DFT results

1. Sr₂NiGe₂ (strontium nickel germanide) (#12): r²SCAN theoretical bandgap energy 0.00 eV
2. Pd3Te8 (R-3), neutral Pd-on-Te antisite (4-fold site), 33-atom cell: PBEsol+DMFT maximum dynamically screened moment of a d shell in the paramagnetic state 0.033 Bohr magnetons, maximum instantaneous local moment of a d shell 0.814 Bohr magnetons
3. SnGe2N4 (I-42d), neutral Sn-on-Ge antisite, 28-atom cell, from the pure elements: MS1 (remark: doubtful: it includes the strain energy of another functional's geometry) E_form 1.23 eV
4. CuIn₅S₄Se₄ (#111), neutral In vacancy (VIn) (next to 2 S and 2 Se), periodic cell with 28 atoms: r²SCAN+D3(BJ)-ATM total spin magnetic moment of the cell 3 Bohr magnetons, largest local magnetic moment (spin contribution) 0.413 Bohr magnetons